Task: estimate the r²SCAN+D3 result for As2BaMn2 in I4/mmm.
Answer: E_form -1.0 eV atom⁻¹

Q: What does r²SCAN give for CaIrO3 in Cmcm?
A: The E_form is -1.9 eV atom⁻¹.

Task: estimate the r²SCANh result for orthorhombic GePd.
Answer: E_form -0.5 eV atom⁻¹

Q: What does r²SCANh give for cassiterite (O2Sn)?
A: The E_form is -1.9 eV atom⁻¹.
In the lab, it shows a formation enthalpy of -580.7 kJ/mol (tetragonal, 298 K).

Q: What does r²SCAN give for portlandite CaH2O2?
A: The E_form is -2.0 eV atom⁻¹.
In the lab, CaH2O2 (P-3m1) shows a formation enthalpy of -986.09 kJ/mol, or -2.044 eV/atom (portlandite, 298 K).

Task: estimate the r²SCAN+D3 result for tetragonal Cr5Si3.
Answer: E_form -0.2 eV atom⁻¹
In the lab, Cr5Si3 (I4/mcm) shows a formation enthalpy of -64 kcal/mol, or -0.347 eV/atom (298 K).

Q: What does PBE0 give for calcium ferrite-type In2O4Sr?
A: The E_form is -2.0 eV atom⁻¹.

Q: What does r²SCAN+D3 give for Au2Ti in I4/mmm?
A: The E_form is -0.5 eV atom⁻¹.

Q: What does vdW-DF3-opt2 give for Bi2Ca in Cmcm?
A: The E_form is -0.6 eV atom⁻¹.

Task: estimate the RPBE result for O21Se6Sr4V2 in Fdd2 (remark: it relaxed far from the starting structure).
Answer: E_form -1.7 eV atom⁻¹

Q: What does vdW-DF3-opt2 give for CdCl2-type CoCl2 in R-3m?
A: The E_form is -0.7 eV atom⁻¹.
As measured, it has a formation enthalpy of -313 kJ/mol (CdCl2 type).

Task: estimate the r²SCAN+D4 result for Cs2Hg3S4 in Ibam.
Answer: E_form -0.7 eV atom⁻¹

Task: estimate the r²SCAN+D4 result for CaCl2-type Br2Ca.
Answer: E_form -2.3 eV atom⁻¹
As measured, it has a formation enthalpy of -682.8 kJ/mol.

Task: estimate the MS2 result for CoP3 in Im-3.
Answer: E_form -0.5 eV atom⁻¹
In experiments on it, the formation enthalpy is -204.7 kJ/mol (298 K, relative to white phosphorus).

Task: estimate the B3LYP result for witherite (BaCO3) in Pnma.
Answer: E_form -2.4 eV atom⁻¹
Experimentally, it has a formation enthalpy of -291.3 kcal/mol (witherite, single crystal, 298 K).

Task: estimate the MS2 result for α-CsCl in Pm-3m.
Answer: E_form -2.1 eV atom⁻¹
Experiment gives CsCl (Pm-3m) a formation enthalpy of -433 kJ/mol (CsCl type, 298 K).